GW (G₀W₀@PBE) gives MoSeTe (P63mc) (+1% biaxial strain in the (0001) plane, other dimensions held) a calculated minimum direct band gap of 1.548 eV.